First-principles data

rSCAN predicts that orthorhombic beryllium silicon nitride (+0.75% (001) biaxial strain) has an orientationally averaged effective hole mass (harmonic average) of 0.736 m₀.
HLE16 predicts that Ba2BiTaO6 (#12) (-1.5% (010) biaxial strain) has an orientationally averaged effective hole mass (harmonic average) of 0.445 m₀.
HSE06+D3 predicts that C7H3F2As (#11) (pressure: 2 GPa) (remark: doubtful) has an orientationally averaged effective hole mass (harmonic average) of 2.156 m₀.
LAK gives Ce2HfO6 (#164) (-3% axial strain in the [0001] direction) an orientationally averaged effective hole mass (harmonic average) of 1.835 m₀, an energy relative to the unstrained structure of 6.549 meV/atom and a uniaxial normal stress (compression negative) of -5.221 GPa.